1. amorphous InGaZnO4 with 6.9 OH per nm², band of the O-H stretch of OH bonded to Ga and In (one mode per cell) at the reacting site before the step O-H* + Si2Cl6 → O-Si(SiCl3)Cl2* + HCl (SiCl3 = trichlorosilyl), 1.2 nm² cell: rev-vdW-DF2 (remark: one small patch, and a learned potential made the glass) mean length of the bonds involved in the stretch 0.975 Å
2. amorphous gallium zinc oxide with an atomic Ga:Zn ratio of 1:2, O atom (neighbours Ga at 1.87 Å (which has 4 O), Zn at 1.89 Å (3 O), Zn at 1.92 Å (3 O); 2.69 Å from the defect) at an O vacancy holding one H (charge +1; as H on metal; the missing O was bonded to 1 Ga and 2 Zn; nearest metals Ga at 1.8 Å, Zn at 1.9 Å, Zn at 2.4 Å, Zn at 3.3 Å and Zn at 3.4 Å): LAK on r2SCAN geometries (remark: such values missed their lab check; a learned potential made the glass) ¹⁷O quadrupolar coupling constant C_Q 5.11 MHz, electric-field-gradient (EFG) asymmetry η 0.46
3. Si, pair made of a substitutional Sn impurity and a substitutional In impurity, overall spin moment 1 μB when the defect charge is 0, 0 μB when it is -1: HISS (remark: the pair isn't bound at some charges; such values missed their lab check) PL FWHM (0 K, electron capture, initial charge 0) 0.16 eV, FWHM at 0 K of the luminescence from hole capture by a centre of charge -1 0.14 eV
4. interstitial H near the interface of orthorhombic HfO2(100) on amorphous SiO2, 6.1 Å into the orthorhombic HfO2 from interface 2, bonded to 1 O at charge +1, bonded to 2 Hf at charge -1: TASK (remark: one site in one model; a metastable level in HSE06; the H stays a proton, with its electrons on the stack's own atoms; the same calculation in HSE06 missed its lab check) (0/-1) charge transition level above the VBM of orthorhombic HfO<sub>2</sub> 1.78 eV
5. bare bixbyite In2O3(111), surface In atom (bonded to 5 O, and to Cl of the adsorbate; 0.8 Å below the adsorbate-free surface's top heavy atom; one of 2 alike) beside reacted SiHCl3 (split into Cl2HSi (on O) and Cl (on In)), coverage 0.56 per nm²: HSE06 ΔSCF on r2SCAN+rVV10 geometries (remark: its lab check passed, but had no case like this; its calibration, in a metal, may not carry over; other products may be lower) E<sub>B</sub>(In 3d5/2) (adsorbate-free surface E<sub>vac</sub> = 0, calibrated to one experimental line) 449.34 eV
6. reaction CH<sub>3</sub>* → CH<sub>2</sub>* + H* on Al/Rh-terminated RhAl(110) with 7.9 CH<sub>3</sub> per nm² preadsorbed, cell cross-section 1.01 nm^2: RPBE//rev-vdW-DF2 (remark: not checked against measurements) ΔE<sub>r</sub> (each adsorbed species calculated separately) 0.30 eV
7. the aqueous cleavage of the In-P bond of In(OH)2(H2O)-PH2 (a cluster model of InP) by acid hydrolysis with H3O⁺, 6 further explicit waters, etchant at 1 mol/L, hydrolysis: ωB97M-V/SMD//B3LYP-D4 (remark: this method missed its lab check; includes the metal's uptake of water; the metal may hold too few waters) reactant complex (RC) electronic energy relative to infinitely separated reactants -128.2 kJ mol⁻¹, ΔE<sub>TS1</sub> for H transfer vs. separated reactants -28.0 kJ mol⁻¹, electronic energy of the intermediate relative to the separated reactants (with the bond whole and no new group other than water on the metal) -96.8 kJ/mol, ΔE<sub>el</sub>(separated reactants → product complex) -97.4 kJ mol⁻¹
8. adsorbed B on the stepped (10-15) face of Ru, 1.0 boron atoms per square nanometre, energetically most favourable site: rev-vdW-DF2 ν<sub>min</sub>(B) (lowest of 3 modes, fixed host) 369 1/cm, ν<sub>mid</sub>(B) (middle of 3 modes, fixed host) 478 1/cm, highest of three vibrational eigenfrequencies with only the B atom free to move 509 1/cm